First-principles data

formula; space group; functional; refractive index anisotropy (Δn); refractive index
ZnBe₂Cl₆; Ibam; r2SCAN, of the electrons alone, at long wavelengths; 0.114; 1.631